Computed values

Sr2Ge3S8 (space group C2/m, #12); MGGAC; computed Eg^dir: 1.230 eV
MgAl2O4 spinel, uniaxially strained by +0.75% along [111]; HSE; computed Eg^dir: 7.144 eV; 50th-percentile optical transition energy: 15.05 eV; strain energy: 0.561 meV per atom; applied uniaxial stress (σ > 0 for tension): 2.776 GPa